DFT (PBEsol) run on In5AlAs4Sb2 (Pmm2), +5.4% shear strain between [010] and [100] finished: total energy per atom referenced to zero strain = 4.394 meV per atom, τ = 0.908 GPa
MACE-MPA-0 (machine-learned potential) run on InAl2B2BiSb4 (Imm2) (remark: without LO-TO splitting) finished: top zone-centre optical mode = 426 cm-1
DFT (PBEsol) run on La2BiSbO4Te2 (Amm2) finished: a = 5.663 Å, b = 5.663 Å, unit-cell parameter c = 12.55 Å, mass per unit volume = 7.656 g/cc, mean NN distance = 2.484 Å
PET-OMat-S (machine-learned potential) run on Ni4InGa5 (Cm) finished: lowest Γ-point phonon frequency excluding acoustic modes (imaginary reported as negative) = 75.37 cm-1
GW (G0W0 from PBE) run on cubic perovskite GeTiO3 (remark: doubtful: the step to a band edge, which was taken from another method's bands, may not hold here) finished: median optical transition energy = 5.803 eV
PET-OMAD-S (machine-learned potential) run on Pb2Cd2SnS5 (I4mm), -0.5% biaxial strain in the (110) plane finished: atomic volume = 22.9 Å³ per atom
r2SCAN meta-GGA run on AgAl3P2Se2 (P-4m2) finished: atomic volume = 22.5 Å³ per atom
HSE06 hybrid DFT run on Ga3Sc2In2N7 (I4/mmm) finished: theoretical minimum vertical band gap = 2.152 eV